| Crystal | System | Method | Remark | Distance between Ti and its nearest neighbor Se in the +3 charge state [Å] | Distance between Ti and its nearest neighbor Se in the +2 charge state [Å] |
|---|---|---|---|---|---|
| alpha-bismuth selenide | Ti(i) defect | DD-RSH-CAM | this charge state isn't settled | 2.63 | 2.73 |